DFT results

crystal  symmetry  system  functional  result
MgCdHg2S4  Pmm2  constrained to the MgCdHg2Se4 lattice  DFT (r2SCAN)  calculated band gap E_g 0.8 eV
SnGeO4  Cmmm  uniaxially strained by +4.5% along [100]  DFT (PBEsol)  V/N 11 Å3/atom
Ga2SeS  P-6m2  uniaxially strained by -0.8% along [1-100]  MACE-MPA-0+D3(BJ) (machine-learned potential)  V/N 23 Å3/atom
SrBiSbO6  P312  -  DFT (PBEsol)  average electron effective mass 0.43 m₀